Simulation summary

| Compound | Symmetry | Theory | Result |
|---|---|---|---|
| tetragonal Cu₂AlBTe₄ | I-4 | r2SCAN | magnetization M 0.00 Bohr magnetons per atom |
| rhombohedral ordered Mg₀.₅Zn₄.₅InTe₆ | R3m | r2SCAN | ΔE_f -0.56 eV/atom |